First-principles data

* Fe7Ni2 [P-3m1], (01-13) surface: DFT-r2SCAN surface energy 2.36 J m⁻²
* BaTe3 [P-421m], (210) surface plane: DFT-r2SCAN surface energy 0.34 J m⁻²
* CoFe4V [P3m1], (11-21) surface plane: DFT-r2SCAN surface energy 2.79 J m⁻²
* hexagonal C3Fe7, (10-11) surface plane: DFT-r2SCAN surface energy 2.15 J m⁻²
* Gd2ZnTiO6 [P21/c], (11-3) surface: DFT-r2SCAN surface energy 1.28 J m⁻²
* SSi2Te [Pm], (001) surface plane: r2SCAN+rVV10 surface energy 0.26 J m⁻²
* CaMg8 [I4/mmm], (110) surface: DFT-r2SCAN surface energy 0.68 J m⁻²
* Al2BeS4 [I-4], (101) surface plane: DFT-r2SCAN (remark: may be polar) surface energy 0.65 J m⁻²
* InO6Sr2Ta [I4/m], (110) surface plane: DFT-r2SCAN surface energy 1.25 J m⁻²
* TlNb6Te3S5 [P-6], (10-10) surface: r2SCAN+rVV10 surface energy 0.92 J m⁻²
* NbSe5 [C2/m], (010) surface plane: r2SCAN+rVV10 surface energy 0.18 J m⁻²
* orthorhombic ClO4Rb, (101) surface plane: r2SCAN+rVV10 surface energy 0.27 J m⁻²
* Fe13Zn3 [Pm-3m], (100) surface: DFT-r2SCAN surface energy 2.04 J m⁻²
* S [Pnnm], (012) surface: r2SCAN+rVV10 surface energy 0.14 J m⁻²
* In5LiO8 [F-43m], (110) surface plane: DFT-r2SCAN surface energy 1.15 J m⁻²
* As4BeCdGe2 [I-42m], (100) surface plane: r2SCAN+rVV10 surface energy 0.90 J m⁻²